r2SCAN+rVV10 predicts that a regular Ga-O bond near the interface of amorphous HfO2 on amorphous InGa3Zn2O8 (2.2 Å into the amorphous InGa3Zn2O8 from interface 1, total charge 0, reaction: Ga-O + NH3 → Ga-NH2 + H-O) (remark: one path at one site in one model; more than one step, with one saddle converged; the products have a lower arrangement; not checked against measurements) has an E$_a$,rev of 0.02 eV.
RPBE gives Si dangling-bond defect of the Si_2O≡Si type near the interface of HfO$_2$ on Si(001) (0.4 Å into the Si from interface 1, the upper (001) face of Si against HfO2, total charge 0, reaction: Si-H → bare Si + H on a nearby anion) (remark: one path at one site in one model; the products have a lower arrangement; the same calculation in HSE06 missed its lab check) an E$_a$,rev of 0.07 eV and a reaction energy (negative = exothermic) of 1.49 eV.
HSE06-D3(BJ)//r2SCAN+rVV10 gives the etch step *HfF4 + *O + HF(g) + HF(g) → *HfF4-F + *O-H + HF(g) (HF splitting its H-F bond over HfF4 and O, with a second HF as the proton's relay) on a-HfO$_2$ with 6.7 F/nm² (initial first coordination shell of one Hf: O at 1.96, 2.03, 2.03 Å and F at 2.16, 2.18, 2.25, 2.43 Å, in-plane cell area 1.19 nm²) (remark: not checked against measurements; a barrierless path may exist; a higher saddle may lie on the way; one patch of a glass that a learned potential made; one site of one small amorphous model; other bonds change too; the product isn't quite the equation's; the saddle covers only a later part of the step; the saddle covers only part of the step; the saddle may be that of another motion; the surface is metastable, as it has a lower form) a reverse activation barrier relative to the adsorbed products of 0.02 eV.
r2SCAN+rVV10 gives a Si dangling bond bonded to two C atoms and one N atom near the interface between nitrided SiO2 and 4H-SiC(11-20) (0.6 Å into the 4H-SiC from interface 1, total charge 0, reaction: Si• + H2O → Si-OH + H) (remark: one path at one site in one model; an end point may not be fully relaxed; more than one step, with one saddle converged; the path dips below its end; not checked against measurements) an E$_a$,rev of 0.86 eV.
r2SCAN+rVV10 predicts that a Si dangling bond (backed by three O) near the interface of SiO2 on Si0.5Ge0.5(001) strained to Si (3.6 Å into the amorphous SiO2 from interface 2, total charge 0, reaction: Si• + H2O → Si-OH + H) (remark: one path at one site in one model; an end point may not be fully relaxed; not checked against measurements) has an E$_a$,rev of 0.76 eV.
HISS gives oxygen vacancy (V_O) close to the interface between amorphous HfO$_2$ and amorphous In$_3$GaZn$_2$O$_8$ (2.8 Å into the amorphous In3GaZn2O8 from interface 2, total charge +2, reaction: H in the O vacancy + H on a nearby anion → the vacancy + H2) (remark: one path at one site in one model; not checked against measurements) an E$_a$,rev of 0.16 eV.
HSE06 gives oxygen vacancy (V_O) close to the interface between amorphous Al$_2$O$_3$ and amorphous InGaZnO$_4$ (0.2 Å into the amorphous InGaZnO4 from interface 1, total charge +1, reaction: H in the O vacancy → the vacancy + H on a nearby anion) (remark: one path at one site in one model; the products have a lower arrangement; not checked against measurements) an E$_a$,rev of 1.24 eV and a reaction energy (negative = exothermic) of 0.45 eV.
HSE06 gives a Si dangling bond (backed by two Si and one O) near the interface of HfO2/SiO2 on Si(001) (0.6 Å into the Si from interface 1, the upper (001) face of Si against SiO2, total charge 0, reaction: Si-H + H2O → Si-OH + H2) (remark: one path at one site in one model; the products have a lower arrangement; not checked against measurements) an E$_a$,rev of 1.48 eV.
r2SCAN gives oxygen vacancy (V_O) close to the interface between amorphous HfO$_2$ and amorphous InGaZnO$_4$ (0.0 Å into the amorphous HfO2 from interface 1, total charge +1, reaction: H in the O vacancy → the vacancy + H on a nearby anion) (remark: one path at one site in one model; an end point may not be fully relaxed; may include a change elsewhere in the stack; more than one step, with one saddle converged; not checked against measurements) an E$_a$,rev of 1.24 eV.
LC-ωPBE predicts that a threefold-coordinated Si with two O and one Si neighbours and an unpaired dangling bond, near the SiO$_2$/Si(110) interface (1.4 Å into the amorphous SiO2 from interface 1, total charge 0, reaction: Si• + H2O → Si-OH + H) (remark: one path at one site in one model; the released atom ends up bonded, not free; an end point may not be fully relaxed; more than one step, with one saddle converged; not checked against measurements) has an E$_a$,rev of 1.13 eV.
HISS gives an N dangling bond (backed by three Ga) near the interface of Si$_3$N$_4$ on the polar faces of Al$_{0.25}$Ga$_{0.75}$N (0.9 Å into the Al0.25Ga0.75N from interface 2, the N face, (000-1), of Al0.25Ga0.75N against Si3N4, total charge 0, reaction: N-H + H′2 → N-H′ + HH′) (remark: one path at one site in one model; an end point may not be fully relaxed; more than one step, with one saddle converged; the path dips below its end; not checked against measurements) an E$_a$,rev of 0.95 eV.
r2SCAN gives a Si dangling bond (backed by three C) near the interface of Al2O3 on 4H-SiC(0001) (0.9 Å into the 4H-SiC from interface 1, the Si face, (0001), of 4H-SiC against Al2O3, total charge 0, reaction: Si• + H2 → Si-H + H) (remark: one path at one site in one model; the end was held apart, and is no minimum; a doubtful saddle; no saddle lies above both ends; the H2 is bound to the site; the same calculation in HSE06 missed its lab check) an E$_a$,rev of 0.00 eV.
RPBE//r2SCAN+rVV10 gives the etch step (*N)2SiF2 + HF(g) → (*N)SiF3 + *NH (HF breaking the Si-N back bond, with a neighbouring group of the surface as the proton's relay; once the site has reacted with 1 HF; the site also has a dative bond to *NH) on a-Si$_3$N$_4$ surface at coverages of 4.3 nm⁻² for NH$_2$ and 4.3 nm⁻² for NH (at the Si that starts bonded to F at 1.64, F at 1.68, N at 1.86, N at 1.96 and N at 1.97 Å, whose 1.86 Å bond breaks, 1.16 nm² cell) (remark: r2SCAN+rVV10 missed its lab check on barriers; its edge-sharing tetrahedra may be unusually reactive; one patch of a glass that a learned potential made; one site of one small amorphous model; other bonds change too; the surface is metastable, as it has a lower form) an E$_a$,rev of 4.11 eV.
rev-vdW-DF2//r2SCAN+rVV10 gives the reaction O-Hf(C5H5)(NMe2)2* + H2O → O-Hf(C5H5)(NMe2)(OH)* + HNMe2 (co-reactant's ligand exchange; following O-H* + HfCp(NMe2)3 → O-Hf(C5H5)(NMe2)2* + HNMe2; the grafted Hf is bonded to one O of the surface) on amorphous Ta$_2$O$_5$ surface with an OH density of 4.7 nm⁻² (1.27 nm² surface cell) (remark: r2SCAN+rVV10 missed its lab check on barriers; a higher saddle may lie on the way; a lower path may exist; one patch of a glass that a learned potential made; other bonds change too; the barrier may be largely the molecule's release from another site) an E$_a$,rev (from adsorbed products) of 0.85 eV and an overall barrier height, largest energy difference between any state and a later, higher one, counting desorption of 1.22 eV.
HSE06 predicts that a regular O atom near the interface of amorphous SiO2 on amorphous InGaZnO4 (model 2) (2.1 Å into the amorphous InGaZnO4 from interface 2, total charge +1, reaction: O-H → H on another O, sought towards the channel's middle) (remark: one path at one site in one model; an end point may not be fully relaxed; not checked against measurements) has an E$_a$,rev of 1.70 eV.
RPBE//r2SCAN+rVV10 gives the etch step (*Si)2SiF2 + HCl(g) → (*Si)SiClF2 + *SiH (HCl breaking the Si-Si back bond; once the site has reacted with 1 F2) on Si(111), with one F on each top Si atom (1.15 nm² cell) (remark: r2SCAN+rVV10 missed its lab check on barriers; an adsorbed atom starts beneath the surface; other bonds change too) an E$_a$,rev of 2.01 eV.